Simulation summary

Calculations on interstitial H in amorphous In-Ga-Zn oxide (In:Ga:Zn = 4:2:3) (168-atom sample no. 6, Fermi level at the conduction band minimum, against ½H2) with r²SCAN (remark: a learned potential made the glass; the activation energy is too high, to judge by measurements) yield a ΔE_f(min) + ΔE_m(long-range) for charge state +1 of -0.16 eV. With PBEsol on rescaled r²SCAN geometries, we obtain for a free-standing 0.43 nm diameter [010] nanowire of nickel monosilicide (Pnma) (longitudinal transport at 300 K, one 4-atom Ni2Si2 unit per period) (remark: not checked against measurements; gapped, so only thermal carriers conduct and the value is very unsure) a ballistic Landauer conductance of 0.0165 G₀, a Sharvin conductance per unit area of 0.0090 ×10¹⁵ S/m², a ballistic conductance per unit area relative to bulk of 0.0156 and a ratio of electrical conductivity to that of the bulk for a common constant relaxation time of 0.0074. With ωB97X-D3(BJ), we obtain for gaseous HfMeF⁻ (doublet, anion of: fluoro(methyl)hafnium) a zero-point energy of 0.917 eV, a lowest harmonic frequency of 79 1/cm and a highest normal-mode frequency (harmonic) of 3096 1/cm. With RPBE + defect scattering theory, we obtain for Nb on Ru's site in RuAl (Pm-3m) (remark: not checked against measurements; may not be converged with the cell's size) a specific residual resistivity (dilute limit) of 7.13 μΩ cm per at.%. With CCSD(T)//PBE0-D3(BJ), we obtain for the gas-phase reaction ZnH(iBu) → Zn + isobutane (remark: not checked against measurements) a 298 K reaction enthalpy of -26.6 kJ/mol. With ωB97M-V//ωB97X-D3(BJ), we obtain for the gas-phase dissociative electron attachment e⁻ + tBuCHO → tBu + HCO⁻ (parent molecule: 2,2-dimethylpropanal) (remark: not checked against measurements) a thermochemical reaction threshold ΔE(0 K) of 3.04 eV. Calculations on the band of the O-H stretch of OH bonded to two Al (the lower in wavenumber of 2 such; one mode per cell) at the reacting site after the step O-H* + O-HfCl3* → (O)2HfCl2* + HCl (earlier: HfCl4 binds at O-H and loses Cl as HCl) on hydroxylated α-Al2O3(0001), with 15.3 bridging OH per nm² (1.4 nm² cell) with r²SCAN+rVV10 (remark: not checked against measurements; the product may have lower forms) yield an out-of-plane IR intensity per cell of 15 km/mol. With r²SCAN, we obtain for hydrogen interstitial (H_i) in a-In-Ga-Zn-O with In:Ga:Zn = 2:3:1 (hydroxyl form, q = -1, O bound to Zn/In at 1.98/2.12 Å, next-closest O to H 1.78 Å away) (remark: a learned potential made the glass; this method's wavenumbers just missed their lab check) a harmonic O-H stretching frequency of 3348 1/cm, a d(O–H) of 0.984 Å and a Bader charge on H of 0.60 e.